Computed values

- 4H-SiC (P6₃mc), Mg_Si-C_Si, 4H polytype, charge -1, spin 1/2, on the quasi-cubic site of Si and the quasi-cubic site of Si, about C1 symmetry, nucleus: C with 4 C at 1.57 to 1.67 Å, part of the defect, 1.57 Å from the atom with the most spin: DD-PBE0 on HSE06 geometries isotropic ¹³C hyperfine coupling a -18.7 MHz, axial ¹³C hyperfine coupling b (A∥ = a + 2b) 1.48 MHz, net spin on the atom (in its Voronoi cell) 0.000 electrons